YGe$_2$TaO$_8$ in I$\bar{4}$, neutral Ge vacancy ($\mathrm{V_{Ge}}$) (site 2 of 2), 24-atom cell by DFT-HSE06 => mean outward relaxation of the nearest neighbours around the defect 0.174 Å, maximum atomic displacement in the host lattice 0.205 Å
La$_5$Si$_3$O in Fmmm, S at the O position ($\mathrm{S_{O}}$), 1 in 4 by DFT-PBEsol (remark: doubtful: the cells may differ in a second way, such as a distortion that only some of them made, so their differences needn't come from the stated change) => electronic DOS in a window of about ±0.4 eV centered on the Fermi energy 0.785 states/eV per atom